First-principles data

Compound  Symmetry  Case  Method  Remark  Result
uncoated TiN(100) substrate  -  ordered monolayer of the amine C6H7N (R-NH2 → RNH2*, R = phenyl)  r2SCAN+rVV10 on rev-vdW-DF2 geometries  not checked against measurements; a small difference, which magnifies errors  incremental reaction energy per added molecule (3.20 → 3.74 nm⁻², negative if exothermic) -0.6 eV; incremental reaction energy per added molecule (3.74 → 4.48 nm⁻², negative if exothermic) -0.8 eV
gaseous PbOCl  -  name: chlorooxolead  ωB97M-V without VV10//ωB97X-D3(BJ)  not checked against measurements  rotationally averaged electronic polarisability in the static limit 8.83 Å³
Si  Fd-3m  uniaxial tension along [111] superimposed on a constant hydrostatic pressure of 8 GPa, other stress components relaxed, stress and strain relative to the hydrostatic state  r²SCAN  -  dilatation at 1% applied strain in tension 0.6 %; dilatation at 2.5% applied strain in tension 1.4 %; dilatation at 5% applied strain in tension 2.8 %; dilatation at 7.5% applied strain in tension 4.3 %; dilatation at 10% applied strain in tension 5.9 %; dilatation at 12.5% applied strain in tension 7.5 %
amorphous In-Ga-Zn oxide (In:Ga:Zn = 1:3:2)  -  O atom (bonded to 1 Ga and 2 Zn; 3.14 Å from the defect) at interstitial H (charge -1; as H on metal; nearest metals Zn at 1.7 Å, In at 1.8 Å, Ga at 2.8 Å, In at 3.2 Å and Zn at 3.2 Å)  LAK on r2SCAN geometries  such values missed their lab check; a learned potential made the glass; the structure isn't a minimum in HSE06; usually not the lowest form at this charge  NQCC C_Q for ¹⁷O 4.45 MHz
gas-phase reaction Si(CH3)2(N(CH3)2)2 + HOSiH2OSiH2OH → Si(CH3)2(N(CH3)2)(OSiH2OSiH2OH) + HN(CH3)2  -  path: proton relay through the neighboring OH; second reactant: a molecular model of a pair of neighbouring silanols; surface modeled: silica  transition-state theory with Eckart tunneling on PW6B95-D3(BJ)//ωB97X-D3(BJ)  not checked against measurements; the direct proton transfer may be lower; a far lower saddle may exist  log10 rate constant (cm3 molecule-1 s-1, 100 °C, high-P limit) -29.4; log10 rate constant (cm3 molecule-1 s-1, 200 °C, high-P limit) -27.2; log10 rate constant (cm3 molecule-1 s-1, 300 °C, high-P limit) -25.8; log10 rate constant (cm3 molecule-1 s-1, 400 °C, high-P limit) -24.7
the aqueous equilibrium [HfCl2(H2O)5]²⁺ + Cl⁻ ⇌ [HfCl3(H2O)5]⁺  -  -  ωB97M-V/SMD//B3LYP-D4 with 12 explicit outer waters  this method missed its lab check; the method's mean absolute error on like measurements is 1.8 log units  lg K for complex formation at 25 °C -5.3; standard reaction Gibbs energy at 25 °C 30.1 kJ mol⁻¹
dissociative electron capture by gaseous NbO(NH2)3 to give Nb(NH2)3⁻ and atomic oxygen  -  -  B2GP-PLYP-D3(BJ)//ωB97X-D3(BJ)  not checked against measurements; a structure keeps a stray imaginary mode; a ground state's spin is unsure  thermochemical threshold Eth(0 K) 8.00 eV
TiSi2  Fddd  diffusion of interstitial rhodium, lattice parameters a < b < c  PBEsol on r2SCAN geometries  not checked against measurements  migration energy for three-dimensional diffusion 1.00 eV; formation energy of the highest transition state for Rh migration, referenced to bulk Rh 2.78 eV
a free-standing (110) film of 6 cation layers cut from tetragonal (P42/nmc) ZrO2  -  indexed on a 3.6 × 3.6 × 5.2 Å cell, at +1.5% biaxial strain, bare, held to its symmetry  r2SCAN+rVV10  the same calculation in HSE06 missed its lab check; keeps its phase only while its symmetry is held; the k-mesh can miss a band edge  ionisation energy from the bulk band edge (mean of both faces) 7.97 eV
low-k organosilicate glass (SiCOH) with a 1:1 CH3:Si ratio (Si22C22O33H66 supercell)  -  one Xe atom, site of lowest insertion energy in one supercell, nearest atom of the unperturbed glass 2.66 Å from its center, tightest contact Xe–H 2.84 Å  r2SCAN+rVV10  not checked against measurements; the glass is a bond-switching model  gas insertion energy E_ins (w.r.t. the free gas, negative for binding) -0.15 eV; ZPE correction to E_sol 0.01 eV
gas-phase reaction Hf(OH)(OMe)3 → Hf(OH)(OMe)2 + OMe  -  -  a collision-limit estimate on ωB97M-V//PBE0-D3(BJ)  not checked against measurements  upper bound on log10(k∞/s⁻¹) at 200 °C -34.5; upper bound on log10(k∞/s⁻¹) at 300 °C -25.2; upper bound on log10(k∞/s⁻¹) at 400 °C -18.6
NO* on Si-terminated Mo3Si(110)  -  -  RPBE//rev-vdW-DF2  the same calculation in rev-vdW-DF2 missed its lab check  adsorbate binding energy (negative = attractive) -1.86 eV; E_f [NH3(g)/H2O(g)/H2(g) reference] 2.24 eV
InGaZnO4  P2/m  V_Zn, Ga and Zn ordered in rows, charge +1, spin 1/2, about C1 symmetry, nucleus: In with 6 O at 2.15 to 2.23 Å, 4.69 Å from the atom with the most spin  r2SCAN on HSE06 geometries  the state is in doubt  CQ(¹¹⁵In) 184 MHz; net unpaired spin inside the atomic Voronoi polyhedron 0.000 electrons
the gas-phase dissociative ionization e⁻ + GeH3(tBu) → GeH2(tBu)⁺ + H + 2 e⁻  -  -  PBE0-D3(BJ)//ωB97X-D3(BJ)  not checked against measurements  thermochemical threshold Eth(0 K) 10.40 eV
β-Ga2O3  C2/m  Ga_i-Mg_Ga associate, +2 charge state, on two gallium sites, the first with 4 oxygen neighbors at 1.84–1.87 Å, the second with 6 at 1.94–2.07 Å  r²SCAN  such values missed their lab check  O 1s binding energy shift relative to defect-free bulk in the initial-state approximation (single atom 4.1 Å from the defect centre) 0.85 eV; O 1s binding energy shift relative to defect-free bulk in the initial-state approximation (single atom 4.2 Å from the defect centre) -0.21 eV
a-Al2O3 with a surface OH coverage of 7.2 per nm²  -  reaction [C8H17S]* + Mo(CO)6 → [C8H17S]Mo(CO)5* + CO at a full inhibitor layer of 1-octanethiol (bound by OctSH + OH* → C8H17S* + H2O; 4.5 per nm²), 1.11 nm² supercell, gas pressure 10 Pa  transition-state theory on optB88-vdW//r2SCAN+rVV10  not checked against measurements; a higher saddle may lie on the way; an unconfirmed saddle; one patch of a glass that a learned potential made; the separated products may be too high; the slab has a lower form; with estimated vibrations  log10 of the site-normalized net reaction rate in s⁻¹ at 150 °C, with competing channels neglected -26.0; log10 of the site-normalized net reaction rate in s⁻¹ at 250 °C, with competing channels neglected -21.0; log10 of the site-normalized net reaction rate in s⁻¹ at 350 °C, with competing channels neglected -17.6
tetragonal (P42/nmc) ZrO2 with Ga on 6.25% of the cation sites and compensating vacancies on 1.56% of the O sites  -  clamped to the polar phase's (001) plane at -2% biaxial strain, in its own lowest orientation, one quasi-random Zr30Ga2O63 cell  GGA-PBEsol  not checked against measurements  calculated band gap (counting any defect levels) 3.97 eV
gaseous SeMe  -  -  PBE0-D3(BJ)  -  dipole moment 1.49 D; highest occupied molecular orbital eigenvalue, ε_HOMO -6.30 eV; calculated frontier orbital energy gap 2.54 eV; zero-point energy (ZPE) 92.3 kJ mol⁻¹; S°_298 254 J/(mol K); harmonic wavenumber of the most intense infrared absorption 520 cm⁻¹
wurtzite GaN doped with 8.33% In on the cation sites  -  σ = 0, single SQS configuration, Ga44In4N48  r2SCAN+rVV10  not checked against measurements  a 3.207 Å; c-axis length 5.217 Å
Ga(OH)2(H2O)-OIn(OH)2(H2O) + HCl reaction in water (Ga-O cleavage, cluster model of In, Ga, Zn or Sn oxide, e.g. IGZO, ITO)  -  with 3 extra waters treated explicitly, 1 mol L⁻¹ preassembled etchant, metal first coordinates the incoming group  r2SCAN-D4/SMD//B3LYP-D4  this method missed its lab check; the change with temperature is unreliable; rough, as its top isn't a saddle; the metal has fewer neighbors than in many solids, so may react far more easily than its film; the metal may hold too few waters; ωB97M-V's barriers on metals are below measured ones; forms with a further bridge, which can be much lower, were left out  log10 of the reaction rate per bond in 1/s from the Eyring equation at 80 °C with the preassociated etchant complex at 1 M 8.6
monoclinic HfO2  -  Re_Hf, total magnetic moment 3 μB for q = -2 and 2 μB for q = -3, metastable configuration at q = -3  HSE  one charge is never the lowest (negative U); the spin is unsure; such energies were too low in their lab check  vertical optical transition energy for electron ionization at q = -3 1.18 eV
O-site N dopant in amorphous InGaZnO (In/Ga/Zn = 4/2/3)  -  O site originally coordinated by Ga (1.85 Å) and two In (2.09 and 2.14 Å)  HISS  a learned potential made the glass; not checked against measurements, and a related check on crystals missed; a single hole may be bound too weakly; one site in one model; includes a lasting rearrangement of the glass  (0/−) acceptor level below the conduction band 0.50 eV; (0/−) acceptor level above the valence band 2.65 eV
the reaction cyclo[CH2CH2CHCHCH2CHCHCH]* → cyclo[CCH2CH2CHCHCHCH2CH]* + H* on Al/Ir-terminated IrAl(110)  -  -  harmonic transition-state theory on rev-vdW-DF2  this method missed its lab check on barriers  log10 kf(200 °C) in s⁻¹ 10.0; log10 kf(300 °C) in s⁻¹ 10.5; log10 kf(400 °C) in s⁻¹ 10.9; base-10 logarithm of the per-site reverse rate constant in s⁻¹ at 300 °C and unit coverages 6.4
a-In–Ga–Zn–O with cation ratio In:Ga:Zn = 3:1:1  -  In atom (neighbours O at 2.08, 2.09, 2.24 and 2.37 Å; nearest metal Ga at 3.11 Å; 1.89 Å from the defect) with the most spin in its sphere at an O vacancy (charge +1; the missing O was bonded to 3 In and 1 Ga; nearest metals In at 1.9 Å, Ga at 2.0 Å, In at 2.7 Å, In at 2.7 Å and In at 3.6 Å)  HSE06 on r2SCAN geometries  not checked against measurements; a learned potential made the glass; this method's Ga and In couplings were 30 to 70% too small in two measured radicals; the isotropic part lacks core polarization; this form is never the stable one in HSE06  ¹¹⁵In isotropic hyperfine coupling constant 2550 MHz; principal hyperfine parameter Aii of ¹¹⁵In (smallest in magnitude) 2470 MHz; intermediate-magnitude principal value of the ¹¹⁵In hyperfine tensor 2476 MHz; ¹¹⁵In hyperfine coupling tensor principal component (largest in magnitude) 2703 MHz